{"formula": "MgIrIn₂", "sg": "Cmcm, No. 63", "xc": "r2SCAN", "single-crystal elastic constant C11 [GPa]": 99.0, "single-crystal elastic constant C12 [GPa]": 82.0, "single-crystal elastic constant C13 [GPa]": 86.4, "single-crystal elastic constant C22 [GPa]": 119, "single-crystal elastic constant C23 [GPa]": 75.7, "single-crystal elastic constant C33 [GPa]": 141}
{"formula": "La₄Ir₂Ag", "sg": "R3̄m, No. 166", "xc": "r²SCAN+rVV10", "single-crystal elastic constant C11 [GPa]": 77.5, "single-crystal elastic constant C12 [GPa]": 30.6, "single-crystal elastic constant C13 [GPa]": 23.7, "single-crystal elastic constant C33 [GPa]": 32.7, "single-crystal elastic constant C44 [GPa]": 13.0, "single-crystal elastic constant C14 [GPa]": 6.9}
{"formula": "MgSb₂O₂(PO₄)₂", "sg": "P1, No. 1", "xc": "r2SCAN", "single-crystal elastic constant C11 [GPa]": 132, "single-crystal elastic constant C12 [GPa]": 47.2, "single-crystal elastic constant C13 [GPa]": 26.4, "single-crystal elastic constant C22 [GPa]": 123, "single-crystal elastic constant C23 [GPa]": 40.0, "single-crystal elastic constant C33 [GPa]": 63.4}
{"formula": "Sr₂Ga₂Al", "sg": "C2/m, No. 12", "xc": "r2SCAN", "single-crystal elastic constant C44 [GPa]": 35.5, "single-crystal elastic constant C55 [GPa]": 29.4, "single-crystal elastic constant C66 [GPa]": 24.0, "single-crystal elastic constant C15 [GPa]": -4.7, "single-crystal elastic constant C25 [GPa]": 1.0, "single-crystal elastic constant C35 [GPa]": -13.9}